Calculated properties

crystal & case & method & remark & thermochemical threshold at 0 K [eV] \\
\hline
the gas-phase dissociative ionization e⁻ + MoHF2 → MoHF + F⁺ + 2 e⁻ & - & ωB97M-V//ωB97X-D3(BJ) & not checked against measurements & 22.80 \\
dissociative attachment process e + ZnCl(OSiH$_3$) → Cl⁻ + Zn(OSiH$_3$) in the gas phase & - & B2GP-PLYP-D3(BJ)//ωB97X-D3(BJ) & not checked against measurements & 0.88 \\
gas-phase EI fragmentation pathway CF$_3$OCH$_3$ + e⁻ → CH$_3$OCF$_2$ + F⁺ + 2e⁻ & parent molecule: methyl trifluoromethyl ether & ωB97M-V//ωB97X-D3(BJ) & - & 22.94 \\
dissociative attachment process e + GaFCl → F⁻ + GaCl in the gas phase & - & PBE0-D3(BJ)//ωB97X-D3(BJ) & not checked against measurements & -0.17 \\
the gas-phase dissociative electron attachment e⁻ + Ga(OMe) → Ga + OCH3⁻ & - & ωB97M-V//ωB97X-D3(BJ) & not checked against measurements & 2.55 \\
gas-phase dissociative ionization e⁻ + AlMe2(NSi2H6) → AlMe2 + NSi2H6⁺ (rearranged) + 2 e⁻ & - & CCSD(T)//ωB97X-D3(BJ) & not checked against measurements & 10.81 \\
the gas-phase dissociative ionization e⁻ + HfCpCl → HfCl + Cp⁺ + 2 e⁻ & - & r2SCAN-D4//ωB97X-D3(BJ) & not checked against measurements; a ground state's spin is unsure & 12.91 \\
dissociative ionization of gas-phase CHI$_2$ by electron impact to give CI$_2$⁺ + H + 2e⁻ & - & ωB97M-V//ωB97X-D3(BJ) & not checked against measurements & 12.11 \\
the gas-phase ion-pair formation e⁻ + ZnMe2(PH3) → ZnMe(PH3)⁺ + CH3⁻ + e⁻ & - & B2GP-PLYP-D3(BJ)//ωB97X-D3(BJ) & not checked against measurements & 8.35 \\
ion-pair production in the gas phase (e + B$_2$(OH)$_4$ → HOBB(OH)$_2$⁺ + OH⁻ + e) & parent molecule: tetrahydroxydiboron & CCSD(T)//ωB97X-D3(BJ) & not checked against measurements; a structure keeps a stray imaginary mode & 10.70 \\
gas-phase dissociative electron attachment e⁻ + GeMe3(acac) → GeMe2(acac) + CH3⁻ & acac: acetylacetonato & ωB97M-V//ωB97X-D3(BJ) & not checked against measurements & 2.47 \\
the gas-phase ion-pair formation e⁻ + Hf(CF3)Cl3 → Hf(CF3)Cl2⁺ (rearranged) + Cl⁻ + e⁻ & - & r2SCAN-D4//ωB97X-D3(BJ) & not checked against measurements & 7.54 \\